Simulation summary

* BaSrCaWO6 (P-1, No. 2), p-type transport: r2SCAN with spin–orbit coupling (remark: The holes are so heavy that they may hop rather than move in bands, which the calculation assumes) maximum PF/τ at 300 K 16 ×10¹⁰ W/(m K² s), maximum PF/τ at 600 K 17 ×10¹⁰ W/(m K² s), maximum PF/τ at 900 K 18 ×10¹⁰ W/(m K² s)
* tetragonal yttrium oxyfluoride, p-type transport: r2SCAN with spin–orbit coupling maximum PF/τ at 300 K 49 ×10¹⁰ W/(m K² s), maximum PF/τ at 600 K 78 ×10¹⁰ W/(m K² s), maximum PF/τ at 900 K 92 ×10¹⁰ W/(m K² s)
* BaAlH5 (Pna21, No. 33), conduction electrons: HSE06 with spin–orbit coupling maximum PF/τ at 300 K 26 ×10¹⁰ W/(m K² s), maximum PF/τ at 600 K 51 ×10¹⁰ W/(m K² s), maximum PF/τ at 900 K 64 ×10¹⁰ W/(m K² s)
* β-BaMo2TeO9, conduction electrons: r2SCAN with spin–orbit coupling (remark: The electrons are so heavy that they may hop rather than move in bands, which the calculation assumes) maximum PF/τ at 300 K 10 ×10¹⁰ W/(m K² s), maximum PF/τ at 600 K 9.7 ×10¹⁰ W/(m K² s), maximum PF/τ at 900 K 8.0 ×10¹⁰ W/(m K² s)
* C6H8AgN3O2 (P21, No. 4), conduction electrons: HSE06 with spin–orbit coupling maximum PF/τ at 300 K 6.8 ×10¹⁰ W/(m K² s), maximum PF/τ at 600 K 11 ×10¹⁰ W/(m K² s), maximum PF/τ at 900 K 13 ×10¹⁰ W/(m K² s)
* GaSiTe3 (P-31m, No. 162), conduction electrons: r2SCAN with spin–orbit coupling (remark: The undoped crystal's own electrons and holes change the coefficient by 10 μV/K or more up to 10¹⁸ per cm³ at 300 K, up to 10¹⁹ at 600 K and up to 10²⁰ at 900 K, and the second set's often at heavier doping and lower temperature too. Those values hang on the gap, and on giving electrons and holes the same relaxation time. r2SCAN usually makes a gap too narrow. HSE06 gives these bands a gap of 0.42 eV) maximum PF/τ at 300 K 9.9 ×10¹⁰ W/(m K² s), maximum PF/τ at 600 K 28 ×10¹⁰ W/(m K² s), maximum PF/τ at 900 K 46 ×10¹⁰ W/(m K² s)
* orthorhombic Y2TiO5 (Pnma), holes: r2SCAN with spin–orbit coupling maximum PF/τ at 300 K 19 ×10¹⁰ W/(m K² s), maximum PF/τ at 600 K 22 ×10¹⁰ W/(m K² s), maximum PF/τ at 900 K 23 ×10¹⁰ W/(m K² s)
* Zr2TiNi2Pd2As4 (Pm), holes: r2SCAN with spin–orbit coupling (remark: The undoped crystal's own electrons and holes change the coefficient by 10 μV/K or more up to 10²⁰ per cm³ at 300 K, up to 10²¹ at 600 K and up to 10²¹ at 900 K, and the second set's often at heavier doping and lower temperature too. Those values, of which some even have their sign reversed, hang on the overlap, and on giving electrons and holes the same relaxation time. r2SCAN can close a real gap. HSE06 gives these bands no gap) maximum PF/τ at 300 K 4.2 ×10¹⁰ W/(m K² s), maximum PF/τ at 600 K 3.8 ×10¹⁰ W/(m K² s), maximum PF/τ at 900 K 1.6 ×10¹⁰ W/(m K² s)
* ordered Cd0.5Zn0.5Te (P3m1, No. 156), p-type transport: HSE06 with spin–orbit coupling maximum PF/τ at 300 K with a Seebeck coefficient of at least 100 μV/K in magnitude 2.5 ×10¹⁰ W/(m K² s), maximum PF/τ at 600 K with a Seebeck coefficient of at least 100 μV/K in magnitude 14 ×10¹⁰ W/(m K² s)
* hafnium disulfide (P21/m, No. 11), p-type transport: HSE06 with spin–orbit coupling maximum PF/τ at 300 K with a Seebeck coefficient of at least 100 μV/K in magnitude 8.5 ×10¹⁰ W/(m K² s)
* BaLaAgTe2S (Cmcm), electrons: r2SCAN with spin–orbit coupling maximum PF/τ at 300 K 3.3 ×10¹⁰ W/(m K² s), maximum PF/τ at 600 K 9.1 ×10¹⁰ W/(m K² s), maximum PF/τ at 900 K 16 ×10¹⁰ W/(m K² s)
* TmRh3C (Pm-3m), electrons: r2SCAN with spin–orbit coupling (remark: The undoped crystal's own electrons and holes change the coefficient by 10 μV/K or more up to 10²¹ per cm³ at 300 K, up to 10²¹ at 600 K and up to 10²¹ at 900 K, and the second set's often at heavier doping and lower temperature too. Those values, of which some even have their sign reversed, hang on the overlap, and on giving electrons and holes the same relaxation time. r2SCAN can close a real gap. In the DFT code and without spin-orbit coupling, HSE06 gives these bands no gap) maximum PF/τ at 300 K 1.6 ×10¹⁰ W/(m K² s), maximum PF/τ at 600 K 5.6 ×10¹⁰ W/(m K² s), maximum PF/τ at 900 K 8.0 ×10¹⁰ W/(m K² s)